Relaxed structures from a DFT study of these cases:
- the reaction Ti(Me2amd)* + F* + H(Me2amd)(g) → Ti(Me2amd)2* + HF(g) (Me2amd = N,N'-dimethylacetamidinate) at a top Ti atom (originally bonded to 4 O and 2 F) on fluorinated anatase TiO2(101), with 10.3 F per nm²
- the reaction Ti(Me2amd)2* + 2 F* → Ti vacancy + TiF2(Me2amd)2(g) (Me2amd = N,N'-dimethylacetamidinate) at a top Ti atom (originally bonded to 4 O and 2 F) on fluorinated anatase TiO2(101), with 10.3 F per nm²
- the reaction Ti* + 4 F* → Ti vacancy + TiF4(g) at a top Ti atom (originally bonded to 4 O and 2 F) on fluorinated anatase TiO2(101), with 10.3 F per nm²
- the reaction Ti* + 4 F* + 2 H(Me2amd)(g) → Ti vacancy + TiF2(Me2amd)2(g) + 2 HF(g) (Me2amd = N,N'-dimethylacetamidinate) at a top Ti atom (originally bonded to 4 O and 2 F) on fluorinated anatase TiO2(101), with 10.3 F per nm²
- a top Ti atom (originally bonded to 4 O and 2 F) carrying 1 Me2amd (the surface has 1 F fewer; Me2amd = N,N'-dimethylacetamidinate) on fluorinated anatase TiO2(101), with 10.3 F per nm²
- a top Ti atom (originally bonded to 4 O and 2 F) carrying 2 Me2amd (the surface has 2 F fewer; Me2amd = N,N'-dimethylacetamidinate) on fluorinated anatase TiO2(101), with 10.3 F per nm²

They can include metastable forms and reference structures, such as a clean host or a free molecule. Learned potentials proposed many of the starting structures, and made any amorphous part.

A slab (C8F22H18N4O84Ti48), relaxed in r2SCAN+rVV10 with the first 42 atoms held:
184
Lattice="11.3252 0 0 0 10.2475 0 0 0 35" pbc="T T F"
F 3.767 3.546 6.002
F 7.538 3.544 6.002
F 11.314 3.545 6
F 1.879 8.669 6.002
F 5.65 8.667 6.001
F 9.429 8.669 6.001
F 3.764 1.224 7.089
F 7.542 1.224 7.09
F 11.317 1.224 7.089
F 1.877 6.347 7.089
F 5.652 6.347 7.089
F 9.429 6.348 7.089
Ti 3.766 3.128 7.697
Ti 7.542 3.128 7.697
Ti 11.317 3.127 7.695
Ti 1.878 8.25 7.697
Ti 5.652 8.25 7.696
Ti 9.428 8.251 7.696
O 1.878 3.411 7.979
O 5.653 3.412 7.981
O 9.428 3.411 7.98
O 3.765 8.535 7.982
O 7.541 8.535 7.98
O 11.316 8.536 7.98
O 3.765 4.921 8.495
O 7.541 4.921 8.493
O 11.316 4.92 8.493
O 1.878 10.044 8.495
O 5.653 10.044 8.493
O 9.428 10.045 8.494
Ti 3.766 0.142 8.724
Ti 7.541 0.141 8.724
Ti 11.317 0.142 8.724
Ti 1.879 5.265 8.725
Ti 5.654 5.265 8.725
Ti 9.43 5.266 8.725
O 3.767 1.957 9.402
O 7.542 1.957 9.403
O 11.316 1.958 9.403
O 1.879 7.081 9.402
O 5.655 7.081 9.403
O 9.43 7.081 9.403
O 1.878 4.925 10.57
O 5.654 4.922 10.569
O 9.426 4.922 10.567
O 3.765 10.052 10.57
O 7.54 10.052 10.562
O 11.317 10.051 10.568
Ti 3.768 1.677 11.264
Ti 7.539 1.69 11.266
Ti 11.316 1.678 11.263
Ti 1.879 6.799 11.264
Ti 5.654 6.797 11.267
Ti 9.428 6.799 11.265
O 1.88 2.026 11.466
O 5.65 2.032 11.462
O 9.431 2.031 11.461
O 3.765 7.147 11.466
O 7.541 7.146 11.467
O 11.319 7.148 11.465
O 3.764 3.504 12.034
O 7.539 3.506 12.049
O 11.319 3.504 12.032
O 1.88 8.628 12.024
O 5.65 8.626 12.023
O 9.432 8.627 12.024
Ti 1.879 3.852 12.226
Ti 5.648 3.861 12.232
Ti 9.433 3.857 12.225
Ti 3.766 8.976 12.221
Ti 7.54 8.985 12.203
Ti 11.317 8.976 12.221
O 3.769 0.588 12.914
O 7.538 0.606 12.888
O 11.319 0.59 12.909
O 1.881 5.711 12.914
O 5.641 5.708 12.908
O 9.444 5.709 12.902
O 1.879 3.548 14.1
O 5.629 3.558 14.115
O 9.446 3.557 14.102
O 0.004 8.679 14.094
O 3.756 8.675 14.097
O 7.535 8.71 14.063
Ti 3.771 0.287 14.778
Ti 7.538 0.303 14.759
Ti 11.314 0.288 14.772
Ti 1.878 5.405 14.779
Ti 5.664 5.403 14.789
Ti 9.423 5.406 14.774
O 7.543 5.771 14.917
O 1.881 0.644 14.98
O 5.649 0.652 14.979
O 9.433 0.651 14.963
O 3.769 5.738 14.998
O 11.316 5.741 14.991
O 7.539 2.13 15.516
O 5.645 7.246 15.501
O 9.438 7.249 15.489
O 3.77 2.113 15.577
O 11.314 2.115 15.561
O 1.88 7.228 15.554
Ti 3.773 7.565 15.737
Ti 7.544 7.591 15.701
Ti 11.308 7.568 15.742
Ti 1.879 2.457 15.753
Ti 5.661 2.468 15.772
Ti 9.425 2.46 15.756
O 1.881 4.346 16.436
O 3.766 9.443 16.43
O 7.55 9.506 16.398
O 11.318 9.453 16.428
O 5.759 4.364 16.471
O 9.354 4.357 16.452
O 7.54 7.327 17.497
O 1.866 2.192 17.618
O 5.694 2.193 17.63
O 9.384 2.174 17.606
O 3.802 7.271 17.626
O 11.265 7.284 17.611
Ti 7.542 9.031 18.193
Ti 11.314 9.123 18.249
Ti 1.887 4.077 18.268
Ti 5.735 4.071 18.316
Ti 9.365 4.069 18.286
Ti 3.775 9.128 18.254
O 3.8 4.445 18.432
O 11.311 4.396 18.48
O 9.42 9.446 18.515
O 1.885 9.458 18.491
O 5.665 9.473 18.485
O 7.554 4.24 18.781
O 3.768 0.703 19.013
O 11.321 0.71 18.987
O 7.546 0.747 19.052
O 1.864 5.831 19.146
O 9.349 5.835 19.115
Ti 1.888 1.016 19.247
Ti 9.42 1.009 19.241
O 5.723 5.825 19.239
Ti 5.683 1.013 19.259
Ti 3.853 6.136 19.312
Ti 11.293 6.121 19.33
F 7.47 7.973 19.849
F 2 2.942 19.876
F 5.459 2.915 19.912
F 9.665 2.918 19.874
F 0.051 8.044 19.927
F 3.768 8.045 19.925
Ti 7.641 5.989 20.072
F 5.677 0.621 21
F 1.833 0.668 20.984
F 9.439 0.669 20.992
H 7.62 2.636 20.957
F 3.709 5.675 21.043
N 11.072 5.592 21.196
H 0.335 3.597 21.327
N 7.38 4.633 21.515
N 9.238 6.957 21.609
H 5.719 8.5 21.568
C 7.679 3.26 21.84
C 0.529 4.537 21.841
H 1.603 4.734 21.801
N 6.499 6.592 21.781
H 7.979 8.616 21.819
C 10.395 6.488 21.978
H 8.692 3.167 22.24
C 6.518 5.376 22.242
H 4.607 7.355 22.315
C 5.653 7.658 22.254
C 8.791 8.137 22.349
H 9.593 8.87 22.442
H 6.967 2.866 22.566
H 0.22 4.413 22.88
H 5.052 4.036 22.986
H 0.127 8.03 22.965
C 11.116 7.013 23.191
H 5.986 8.009 23.237
C 5.688 4.843 23.358
H 0.671 6.42 23.42
H 8.441 7.871 23.353
H 5.055 5.625 23.767
H 10.469 7.07 24.066
H 6.319 4.436 24.15

A slab (C8F22H18N4O84Ti48), relaxed in r2SCAN+rVV10 with the first 42 atoms held:
184
Lattice="11.3252 0 0 0 10.2475 0 0 0 35" pbc="T T F"
F 3.767 3.546 6.002
F 7.538 3.544 6.002
F 11.314 3.545 6
F 1.879 8.669 6.002
F 5.65 8.667 6.001
F 9.429 8.669 6.001
F 3.764 1.224 7.089
F 7.542 1.224 7.09
F 11.317 1.224 7.089
F 1.877 6.347 7.089
F 5.652 6.347 7.089
F 9.429 6.348 7.089
Ti 3.766 3.128 7.697
Ti 7.542 3.128 7.697
Ti 11.317 3.127 7.695
Ti 1.878 8.25 7.697
Ti 5.652 8.25 7.696
Ti 9.428 8.251 7.696
O 1.878 3.411 7.979
O 5.653 3.412 7.981
O 9.428 3.411 7.98
O 3.765 8.535 7.982
O 7.541 8.535 7.98
O 11.316 8.536 7.98
O 3.765 4.921 8.495
O 7.541 4.921 8.493
O 11.316 4.92 8.493
O 1.878 10.044 8.495
O 5.653 10.044 8.493
O 9.428 10.045 8.494
Ti 3.766 0.142 8.724
Ti 7.541 0.141 8.724
Ti 11.317 0.142 8.724
Ti 1.879 5.265 8.725
Ti 5.654 5.265 8.725
Ti 9.43 5.266 8.725
O 3.767 1.957 9.402
O 7.542 1.957 9.403
O 11.316 1.958 9.403
O 1.879 7.081 9.402
O 5.655 7.081 9.403
O 9.43 7.081 9.403
O 1.875 4.923 10.568
O 5.654 4.923 10.565
O 9.426 4.925 10.569
O 3.768 10.05 10.562
O 11.315 10.049 10.571
O 7.546 10.051 10.568
Ti 3.766 1.691 11.264
Ti 7.545 1.68 11.267
Ti 11.307 1.677 11.264
Ti 1.874 6.801 11.266
Ti 5.666 6.802 11.267
Ti 9.428 6.788 11.268
O 1.874 2.027 11.463
O 5.651 2.03 11.46
O 9.428 2.026 11.467
O 3.767 7.148 11.459
O 11.316 7.149 11.464
O 7.547 7.15 11.468
O 3.762 3.506 12.031
O 7.541 3.506 12.036
O 11.313 3.502 12.033
O 1.878 8.627 12.022
O 5.658 8.628 12.024
O 9.432 8.627 12.038
Ti 1.87 3.854 12.214
Ti 5.657 3.86 12.216
Ti 9.428 3.86 12.249
Ti 3.769 8.974 12.186
Ti 7.548 8.99 12.227
Ti 11.313 8.978 12.223
O 3.758 0.589 12.896
O 7.534 0.6 12.906
O 11.308 0.583 12.913
O 1.874 5.711 12.908
O 5.662 5.712 12.898
O 9.444 5.707 12.915
O 1.866 3.55 14.094
O 5.648 3.558 14.093
O 9.427 3.554 14.112
O 0.005 8.673 14.108
O 3.766 8.671 14.067
O 7.55 8.703 14.095
Ti 3.76 0.316 14.755
Ti 7.548 0.298 14.787
Ti 11.293 0.285 14.779
Ti 1.874 5.404 14.775
Ti 5.681 5.414 14.777
Ti 9.424 5.379 14.801
O 3.772 5.765 14.945
O 7.554 5.772 14.948
O 1.863 0.637 14.977
O 5.647 0.651 14.974
O 9.425 0.65 14.972
O 11.32 5.755 14.986
O 3.753 2.118 15.525
O 11.312 2.117 15.545
O 5.66 7.25 15.513
O 9.44 7.237 15.548
O 7.538 2.124 15.566
O 1.881 7.229 15.555
Ti 3.776 7.581 15.649
Ti 1.859 2.457 15.729
Ti 5.654 2.473 15.735
Ti 11.31 7.572 15.747
Ti 9.427 2.465 15.836
Ti 7.559 7.601 15.752
O 1.904 4.339 16.426
O 5.697 4.374 16.424
O 3.723 9.456 16.376
O 7.558 9.496 16.443
O 9.425 4.339 16.468
O 11.253 9.452 16.454
O 9.476 2.12 17.638
O 1.853 2.179 17.618
O 5.608 2.199 17.591
O 3.817 7.293 17.577
O 7.538 7.335 17.573
O 11.315 7.275 17.64
Ti 7.503 8.999 18.246
Ti 3.748 9.214 18.196
Ti 1.896 4.013 18.255
Ti 5.8 4.073 18.267
Ti 11.275 9.117 18.276
Ti 9.368 4.116 18.358
O 3.788 4.44 18.443
O 5.628 9.55 18.377
O 7.558 4.014 18.503
O 0.065 4.376 18.493
O 1.847 9.474 18.464
O 9.368 9.409 18.621
O 3.724 0.73 18.975
O 11.289 0.685 19.075
O 7.515 0.778 19.061
Ti 3.725 6.191 19.111
Ti 5.659 1.052 19.193
O 5.729 5.815 19.242
O 9.49 5.768 19.18
O 1.935 5.861 19.157
Ti 1.833 1.002 19.274
Ti 9.364 1.02 19.291
Ti 11.254 6.123 19.321
F 3.789 8.132 19.837
F 1.919 2.904 19.917
F 9.535 2.935 19.946
F 5.483 2.955 19.869
F 0.049 8.048 19.944
F 6.979 8.095 20.035
F 5.576 0.692 20.949
Ti 6.285 6.453 20.906
F 1.925 0.569 21.002
F 9.364 0.672 21.046
H 3.74 3.915 21.133
F 0.126 5.728 21.08
H 9.173 8.271 21.094
N 4.104 5.978 21.245
H 2.362 4.844 21.719
H 7.337 2.853 21.786
C 3.451 4.758 21.755
N 8.052 6.737 21.932
N 6.873 4.906 22.038
C 9.116 7.702 22.02
H 5.651 3.214 22.12
C 4.04 7.066 22.093
H 9.533 3.952 22.163
H 10.085 7.236 22.19
N 5.196 7.641 22.194
C 8.077 5.478 22.296
H 2.557 8.526 22.335
C 6.667 3.506 22.353
H 1.955 6.872 22.521
H 6.378 9.292 22.608
C 2.79 7.534 22.741
H 4.649 9.596 22.746
H 3.769 4.554 22.781
H 8.907 8.417 22.822
C 9.219 4.724 22.872
C 5.434 8.862 22.931
H 10.068 5.368 23.075
H 6.84 3.334 23.421
H 8.903 4.217 23.786
H 2.916 7.645 23.82
H 5.488 8.642 24.002

A slab (C8F22H18N4O84Ti48), relaxed in r2SCAN+rVV10 with the first 42 atoms held:
184
Lattice="11.3252 0 0 0 10.2475 0 0 0 35" pbc="T T F"
F 3.767 3.546 6.002
F 7.538 3.544 6.002
F 11.314 3.545 6
F 1.879 8.669 6.002
F 5.65 8.667 6.001
F 9.429 8.669 6.001
F 3.764 1.224 7.089
F 7.542 1.224 7.09
F 11.317 1.224 7.089
F 1.877 6.347 7.089
F 5.652 6.347 7.089
F 9.429 6.348 7.089
Ti 3.766 3.128 7.697
Ti 7.542 3.128 7.697
Ti 11.317 3.127 7.695
Ti 1.878 8.25 7.697
Ti 5.652 8.25 7.696
Ti 9.428 8.251 7.696
O 1.878 3.411 7.979
O 5.653 3.412 7.981
O 9.428 3.411 7.98
O 3.765 8.535 7.982
O 7.541 8.535 7.98
O 11.316 8.536 7.98
O 3.765 4.921 8.495
O 7.541 4.921 8.493
O 11.316 4.92 8.493
O 1.878 10.044 8.495
O 5.653 10.044 8.493
O 9.428 10.045 8.494
Ti 3.766 0.142 8.724
Ti 7.541 0.141 8.724
Ti 11.317 0.142 8.724
Ti 1.879 5.265 8.725
Ti 5.654 5.265 8.725
Ti 9.43 5.266 8.725
O 3.767 1.957 9.402
O 7.542 1.957 9.403
O 11.316 1.958 9.403
O 1.879 7.081 9.402
O 5.655 7.081 9.403
O 9.43 7.081 9.403
O 1.878 4.925 10.57
O 5.654 4.922 10.569
O 9.426 4.922 10.567
O 3.765 10.052 10.57
O 7.54 10.053 10.561
O 11.317 10.051 10.568
Ti 3.768 1.677 11.264
Ti 7.539 1.688 11.265
Ti 11.316 1.678 11.263
Ti 1.879 6.799 11.264
Ti 5.654 6.797 11.267
Ti 9.428 6.8 11.266
O 1.88 2.025 11.466
O 5.65 2.032 11.461
O 9.43 2.031 11.461
O 3.765 7.147 11.466
O 7.541 7.144 11.466
O 11.319 7.147 11.465
O 3.764 3.504 12.034
O 7.539 3.506 12.048
O 11.319 3.504 12.031
O 1.88 8.628 12.023
O 5.65 8.627 12.021
O 9.431 8.627 12.022
Ti 1.879 3.852 12.225
Ti 5.649 3.86 12.232
Ti 9.432 3.856 12.224
Ti 3.766 8.976 12.22
Ti 7.54 8.984 12.206
Ti 11.317 8.976 12.22
O 3.769 0.588 12.914
O 7.538 0.604 12.889
O 11.319 0.589 12.91
O 1.881 5.711 12.914
O 5.641 5.707 12.909
O 9.444 5.709 12.902
O 1.879 3.548 14.101
O 5.63 3.557 14.115
O 9.446 3.557 14.103
O 0.004 8.679 14.093
O 3.756 8.675 14.097
O 7.536 8.709 14.062
Ti 3.772 0.287 14.777
Ti 7.539 0.303 14.76
Ti 11.315 0.287 14.772
Ti 1.878 5.405 14.778
Ti 5.665 5.403 14.787
Ti 9.422 5.406 14.774
O 7.543 5.77 14.918
O 1.881 0.645 14.979
O 5.649 0.651 14.98
O 9.433 0.651 14.964
O 3.769 5.738 14.998
O 11.316 5.741 14.991
O 7.539 2.13 15.517
O 5.644 7.245 15.501
O 9.438 7.248 15.489
O 3.77 2.113 15.577
O 11.314 2.114 15.563
O 1.879 7.228 15.553
Ti 3.772 7.564 15.737
Ti 7.543 7.59 15.706
Ti 11.307 7.567 15.742
Ti 1.878 2.457 15.752
Ti 5.66 2.469 15.771
Ti 9.425 2.461 15.755
O 1.881 4.346 16.436
O 3.765 9.442 16.431
O 7.55 9.504 16.398
O 11.318 9.452 16.429
O 5.757 4.363 16.472
O 9.354 4.357 16.452
O 7.539 7.327 17.499
O 1.867 2.192 17.618
O 5.694 2.193 17.631
O 9.382 2.175 17.607
O 3.801 7.27 17.626
O 11.264 7.283 17.611
Ti 7.541 9.034 18.197
Ti 1.886 4.076 18.266
Ti 5.733 4.07 18.316
Ti 9.364 4.07 18.286
Ti 3.774 9.126 18.254
Ti 11.314 9.123 18.251
O 3.799 4.445 18.433
O 11.311 4.396 18.478
O 9.421 9.446 18.515
O 1.885 9.459 18.492
O 5.664 9.472 18.485
O 7.553 4.239 18.781
O 3.768 0.704 19.015
O 7.545 0.744 19.049
O 11.321 0.71 18.986
O 1.863 5.831 19.147
O 9.349 5.834 19.115
Ti 1.889 1.017 19.248
Ti 9.422 1.01 19.239
O 5.722 5.826 19.239
Ti 5.682 1.012 19.26
Ti 3.855 6.135 19.314
Ti 11.295 6.121 19.328
F 7.47 7.974 19.849
F 1.999 2.941 19.877
F 5.455 2.913 19.912
F 9.666 2.918 19.874
F 0.05 8.044 19.927
F 3.768 8.044 19.926
Ti 7.641 5.988 20.074
H 7.64 2.646 20.935
F 5.679 0.62 21
F 1.832 0.667 20.984
F 9.438 0.67 20.99
F 3.709 5.674 21.044
N 11.072 5.591 21.194
H 0.326 3.594 21.337
N 7.372 4.631 21.513
N 9.237 6.955 21.609
H 5.723 8.503 21.578
C 7.656 3.253 21.831
C 0.532 4.538 21.839
H 1.605 4.73 21.783
N 6.497 6.592 21.782
H 7.975 8.611 21.822
C 10.394 6.486 21.976
C 6.516 5.377 22.244
H 8.65 3.152 22.276
H 4.606 7.357 22.316
C 5.653 7.658 22.259
C 8.789 8.135 22.349
H 9.591 8.87 22.436
H 6.91 2.846 22.514
H 0.236 4.426 22.883
H 5.028 4.062 22.987
H 0.111 8.035 22.969
C 11.115 7.013 23.189
H 5.984 8.003 23.245
C 5.69 4.844 23.364
H 0.678 6.43 23.41
H 8.445 7.871 23.355
H 5.083 5.635 23.797
H 6.322 4.406 24.138
H 10.471 7.056 24.068

A slab (C8F22H18N4O84Ti48), relaxed in r2SCAN+rVV10 with the first 42 atoms held:
184
Lattice="11.3252 0 0 0 10.2475 0 0 0 35" pbc="T T F"
F 3.767 3.546 6.002
F 7.538 3.544 6.002
F 11.314 3.545 6
F 1.879 8.669 6.002
F 5.65 8.667 6.001
F 9.429 8.669 6.001
F 3.764 1.224 7.089
F 7.542 1.224 7.09
F 11.317 1.224 7.089
F 1.877 6.347 7.089
F 5.652 6.347 7.089
F 9.429 6.348 7.089
Ti 3.766 3.128 7.697
Ti 7.542 3.128 7.697
Ti 11.317 3.127 7.695
Ti 1.878 8.25 7.697
Ti 5.652 8.25 7.696
Ti 9.428 8.251 7.696
O 1.878 3.411 7.979
O 5.653 3.412 7.981
O 9.428 3.411 7.98
O 3.765 8.535 7.982
O 7.541 8.535 7.98
O 11.316 8.536 7.98
O 3.765 4.921 8.495
O 7.541 4.921 8.493
O 11.316 4.92 8.493
O 1.878 10.044 8.495
O 5.653 10.044 8.493
O 9.428 10.045 8.494
Ti 3.766 0.142 8.724
Ti 7.541 0.141 8.724
Ti 11.317 0.142 8.724
Ti 1.879 5.265 8.725
Ti 5.654 5.265 8.725
Ti 9.43 5.266 8.725
O 3.767 1.957 9.402
O 7.542 1.957 9.403
O 11.316 1.958 9.403
O 1.879 7.081 9.402
O 5.655 7.081 9.403
O 9.43 7.081 9.403
O 1.878 4.924 10.569
O 5.654 4.926 10.569
O 9.429 4.923 10.567
O 3.766 10.05 10.568
O 11.316 10.05 10.568
O 7.538 10.051 10.563
Ti 3.772 1.678 11.265
Ti 7.539 1.688 11.261
Ti 11.315 1.681 11.265
Ti 1.881 6.802 11.265
Ti 5.654 6.793 11.267
Ti 9.426 6.8 11.267
O 1.88 2.028 11.464
O 5.652 2.029 11.465
O 9.432 2.031 11.461
O 3.766 7.149 11.463
O 11.317 7.148 11.463
O 7.54 7.151 11.465
O 3.766 3.504 12.032
O 7.542 3.507 12.036
O 11.318 3.503 12.035
O 1.878 8.626 12.025
O 5.65 8.628 12.031
O 9.43 8.628 12.027
Ti 1.881 3.854 12.217
Ti 5.651 3.861 12.24
Ti 9.429 3.86 12.222
Ti 3.768 8.978 12.221
Ti 7.538 8.982 12.217
Ti 11.316 8.975 12.211
O 3.764 0.585 12.909
O 7.548 0.607 12.89
O 11.324 0.583 12.909
O 1.882 5.714 12.909
O 5.647 5.712 12.91
O 9.431 5.711 12.903
O 1.885 3.555 14.097
O 5.647 3.559 14.105
O 9.434 3.56 14.101
O 3.752 8.674 14.1
O 7.539 8.71 14.079
O 11.323 8.668 14.093
Ti 3.782 0.291 14.778
Ti 7.535 0.324 14.755
Ti 11.317 0.292 14.773
Ti 1.881 5.407 14.774
Ti 5.663 5.393 14.793
Ti 9.415 5.409 14.781
O 7.54 5.776 14.947
O 1.884 0.633 14.988
O 5.653 0.659 14.958
O 9.437 0.654 14.97
O 3.765 5.757 14.982
O 11.315 5.763 14.962
O 0 2.117 15.528
O 3.763 2.12 15.541
O 5.648 7.244 15.534
O 9.432 7.25 15.516
O 7.545 2.132 15.555
O 1.875 7.23 15.572
Ti 1.884 2.457 15.735
Ti 9.435 2.472 15.749
Ti 3.774 7.575 15.737
Ti 7.537 7.601 15.734
Ti 11.308 7.573 15.712
Ti 5.652 2.473 15.808
O 1.857 4.345 16.43
O 9.41 4.368 16.444
O 0.008 9.441 16.425
O 3.804 9.456 16.438
O 7.536 9.527 16.4
O 5.69 4.348 16.451
O 5.603 2.144 17.619
O 1.876 2.188 17.615
O 9.482 2.18 17.6
O 3.78 7.284 17.626
O 11.25 7.264 17.634
O 7.559 7.377 17.553
Ti 7.549 9.078 18.181
Ti 1.892 4.039 18.253
Ti 5.749 4.114 18.333
Ti 9.32 4.051 18.285
Ti 3.792 9.13 18.263
Ti 0.001 9.157 18.254
O 7.556 3.997 18.517
O 3.733 4.41 18.453
O 11.317 4.441 18.495
O 1.902 9.464 18.479
O 5.687 9.468 18.537
O 9.439 9.494 18.47
O 0.017 0.704 19.013
O 7.56 0.799 19.02
O 3.778 0.698 19.057
O 5.665 5.792 19.135
Ti 9.425 1.034 19.227
O 1.852 5.863 19.176
Ti 0.05 6.157 19.236
Ti 1.91 1.007 19.271
Ti 5.698 1.042 19.259
O 9.347 5.793 19.311
Ti 3.89 6.137 19.291
F 1.95 2.913 19.892
F 9.666 2.928 19.879
F 5.529 2.95 19.926
F 0.044 8.083 19.915
F 3.783 8.053 19.927
F 7.709 8.196 20.015
Ti 8.274 6.486 20.675
F 1.846 0.628 21.004
F 5.726 0.676 21.014
F 9.429 0.685 20.983
F 3.759 5.707 21.044
H 0.513 3.768 21.297
N 11.267 5.76 21.356
H 7.488 2.8 21.456
H 1.836 4.863 21.695
H 5.782 8.625 21.673
N 7.735 4.875 21.771
C 0.775 4.666 21.852
N 6.647 6.758 21.91
N 9.609 7.271 21.861
H 9.093 3.306 21.977
C 8.032 3.496 22.1
H 8.376 8.933 22.146
C 10.714 6.576 22.219
C 6.662 5.496 22.294
H 4.662 7.392 22.253
C 5.688 7.754 22.319
C 9.225 8.456 22.626
H 10.037 9.184 22.637
H 5.285 3.932 22.658
H 0.586 4.462 22.906
H 7.756 3.283 23.136
C 5.662 4.823 23.166
H 5.891 8.077 23.347
H 4.83 5.485 23.384
C 11.265 6.789 23.598
H 0.898 6.3 23.728
H 8.944 8.194 23.651
H 0.076 7.86 23.753
H 6.13 4.5 24.099
H 10.567 6.439 24.363

A molecule (C8F2H18N4Ti), relaxed in r2SCAN+rVV10:
33
C8F2H18N4Ti
Ti -0.809 -1.156 -0.34
F 0.098 -2.323 -1.38
F -2.46 -1.829 -0.514
N -1.092 -0.108 1.477
C -1.395 1.256 1.822
C -0.059 -0.751 1.993
C 0.794 -0.227 3.102
N 0.176 -1.879 1.323
C 1.333 -2.709 1.546
H -2.347 1.531 1.37
H -1.487 1.396 2.904
H -0.632 1.953 1.452
H 1.468 0.539 2.708
H 1.393 -1.012 3.556
H 0.18 0.247 3.868
H 1.228 -3.306 2.458
H 1.427 -3.395 0.706
H 2.266 -2.136 1.619
N -1.342 0.489 -1.431
C -2.486 0.956 -2.17
C -0.081 0.852 -1.665
C 0.34 1.711 -2.816
N 0.743 0.291 -0.797
C 2.158 0.185 -1.049
H -2.707 2.009 -1.959
H -2.363 0.842 -3.252
H -3.349 0.364 -1.869
H 1.168 2.36 -2.533
H 0.682 1.081 -3.641
H -0.485 2.322 -3.175
H 2.586 1.112 -1.444
H 2.383 -0.623 -1.755
H 2.673 -0.045 -0.115
